Simulation summary

HSE06 ΔSCF on r2SCAN+rVV10 geometries gives a surface N atom (bonded to 2 H and Si, and to Ga of the adsorbate; 0.8 Å below the adsorbate-free surface's top heavy atom) beside intact adsorbed GaEt3 on NH2/NH-terminated a-Si3N4 (4.3 NH2 nm⁻², 4.3 NH nm⁻²) (surface coverage 0.86 nm⁻²) (remark: its lab check passed, but had no case like this; one small patch, and a learned potential made the glass; the surface is metastable, as it has a lower form) a core-level N 1s binding energy (from the vacuum level of the adsorbate-free surface, calibrated to one measured line) of 402.97 eV and a core-level N 1s binding-energy shift (relative to the substrate's own line) of 1.90 eV.